| crystal | symmetry | method | remark | bulk modulus K [GPa] |
|---|---|---|---|---|
| Pd2Ag2Al | I4/mmm | EAM (force field) | doubtful: it relaxed to a cell whose proportions differ from the given one's by over 8% | 126 |
| CaF₆LiZn | P312 | DFT-PBEsol | - | 64 |
| AsBi₂SbY₄ | Cmmm | PET-MAD-S 1.6 (machine-learned potential) | - | 59 |
| Zr5Co | P4/mmm | EAM (force field) | - | 103 |
| Rb2CdZnF6 | Fm-3m | DFT-PBEsol | - | 71 |
| Ag₃Cu₃Mo₂ | Amm2 | DFT-PBEsol | - | 167 |
| Br₂I₃InK₄ | C2/m | PET-MAD-S 1.6+D3(BJ) (machine-learned potential) | - | 15 |
| Br₄ClGa₂I | P1 | HSE06+D3(BJ) | - | 20 |
| Ag₂MgSe₄Si | Pmn2₁ | PET-MAD-S 1.6 (machine-learned potential) | - | 47 |
| C₄HfSn₂Ti | P3m1 | DFT-PBEsol | - | 147 |
| RhW₄ | I4/m | PET-OMAD-S (machine-learned potential) | - | 296 |
| Al5P4Sb | I-4 | HISS | - | 87 |
| CaIrGa3 | I4mm | PET-OMat-S (machine-learned potential) | - | 62 |
| BiLi₃ | Immm | DFT-PBEsol | - | 30 |
| Cr₃MnSn₂ | P4mm | MACE-MPA-0 (machine-learned potential) | - | 74 |
| HfO₄Zn₂ | Imma | SevenNet-l3i5+D3(BJ) (machine-learned potential) | - | 149 |